RPBE on r2SCAN geometries run on RuAl [Pm-3m], Mg migration by the vacancy mechanism, on Ru's site, paired with a vacancy of Ru (remark: not checked against measurements; an upper bound; activation energies built on it missed their lab check) finished: 3D migration barrier = 2.15 eV, highest saddle-point energy for solute jumps, relative to the most stable solute–vacancy pair = 1.51 eV
r²SCAN run on NiSi [#62], vacancy-mediated copper diffusion, on Ni's site, paired with a vacancy of Ni, axes b < a < c (remark: not checked against measurements; activation energies built on it missed their lab check) finished: Em along [010] = 2.42 eV, upper limit on the migration energy for diffusion in all three dimensions = 2.64 eV, highest saddle-point energy for solute jumps, relative to the most stable solute–vacancy pair = 2.42 eV
PBEsol run on surface vacancy on fcc Cu(110), in a larger cell of 160 sites, ideal cut (remark: the same calculation in r2SCAN missed its lab check on pure metals' adatoms) finished: migration barrier parallel to [-110] = 0.65 eV, migration energy Em for motion across [-110] = 0.89 eV
optB86b-vdW on r2SCAN geometries run on Ta2N [P-31m], Ni migration by the interstitial mechanism (remark: not checked against measurements) finished: barrier to migration parallel to the (001) plane = 1.98 eV, 3D migration barrier = 3.00 eV, dissolution energy of Ni at the rate-limiting saddle point (reference: bulk nickel) = 5.07 eV